zinc monoxide [P63mc], Ag substituting for Zn at the I2 intrinsic stacking fault on (0001), in the q = -1 charge state | r²SCAN (remark: not checked against measurements) | segregation energy (on the site nearest the fault plane, negative if bound, from the side of the polar fault on which the guest's energy is lower) -0.006 eV | segregation energy (on the lowest site near the fault, negative if bound, from the side of the polar fault on which the guest's energy is lower) -0.011 eV
ZnTe [F-43m], F on Te's site at the coherent twin boundary on (111), a rotation twin, charge +1 | PBEsol on r2SCAN geometries (remark: not checked against measurements) | segregation energy (on the site nearest the fault plane, negative if bound, from the side of the polar fault on which the guest's energy is lower) -0.015 eV
molybdenum [Im-3m], Ge substituting for Mo at the unstable stacking fault for 1/2[11-1] slip on (112) | RPBE on r2SCAN geometries (remark: not checked against measurements) | segregation energy (on the site nearest the fault plane, negative if bound) -0.796 eV
gallium monoarsenide [F-43m], Si replacing As at the coherent twin interface with (111) twin plane, rotation twin, q = -1 | HSE06 on r2SCAN geometries (VASP) (remark: not checked against measurements; uncertain by about 0.005 eV from the potential step across the fault) | segregation energy (on the site nearest the fault plane, negative if bound, from the side of the polar fault on which the guest's energy is lower) 0.018 eV | segregation energy (on the lowest site near the fault, negative if bound, from the side of the polar fault on which the guest's energy is lower) 0.000 eV
N substituting for one Si atom at a depth of 3.1 Å in Si-terminated PtSi(011), nitrogen atom shifts off its nominal site on relaxing, crystal axes b < a < c | RPBE on rescaled rev-vdW-DF2 geometries (remark: the same calculation in rev-vdW-DF2 missed its lab check on pure metals; a host atom moved far off its site; metastable, as the impurity lies lower away from the site; reference state: a whole plane shifted sideways, so it may depend on the slab's size) | segregation energy (from the like site 5.1 Å deep, negative if this site is favored) -0.12 eV
gallium mononitride [P63mc], iron replacing gallium at the prismatic stacking fault on the (11-20) plane, R = 1/2[1-101], q = 0 | HSE06 on r2SCAN geometries (remark: not checked against measurements) | segregation energy (on the site nearest the fault plane, negative if bound) -0.108 eV
Ta substituting for one Si atom at a depth of 2.7 Å in Si-terminated IrSi(011), lattice parameters b < a < c | rev-vdW-DF2 (remark: this method missed its lab check on pure metals; a whole plane shifted sideways, so it may depend on the slab's size; reference state: a whole plane shifted sideways, so it may depend on the slab's size) | segregation energy (from the like site 4.5 Å deep, negative if this site is favored) -0.37 eV
germanium [Fd-3m], Pd interstitial at the (111) coherent twin boundary, in the q = 0 charge state | r2SCAN (VASP) (remark: not checked against measurements; the reference site may not be converged) | segregation energy (on the lowest site in the fault, negative if bound) -0.107 eV
copper [Fm-3m], Ru_Cu at the (111) intrinsic stacking fault | r²SCAN (remark: not checked against measurements) | segregation energy (on the site nearest the fault plane, negative if bound) 0.037 eV | segregation energy (on the lowest site near the fault, negative if bound) -0.016 eV
S in place of one Co atom 0.1 Å below the Co/Si-terminated CoSi(100) surface, S relaxes off the site | r2SCAN+rVV10 on rescaled rev-vdW-DF2 geometries (remark: the same calculation in rev-vdW-DF2 missed its lab check on pure metals; the slab may have a lower magnetic state; metastable, as the impurity lies lower away from the site) | segregation energy (from the like site 4.3 Å deep, negative if this site is favored) -5.13 eV
boron nitride [F-43m], Mn replacing B at the coherent twin interface with (111) twin plane, rotation twin, q = -1 | r²SCAN (remark: not checked against measurements) | segregation energy (on the site nearest the fault plane, negative if bound, from the side of the polar fault on which the guest's energy is lower) -0.112 eV | segregation energy (on the lowest site near the fault, negative if bound, from the side of the polar fault on which the guest's energy is lower) -0.169 eV
elemental silicon [Fd-3m], Co interstitial at the (111) coherent twin boundary, in the q = +1 charge state | r²SCAN (remark: not checked against measurements) | segregation energy (on the lowest site in the fault, negative if bound) -0.004 eV | segregation energy (on the lowest site near the fault, negative if bound) -0.009 eV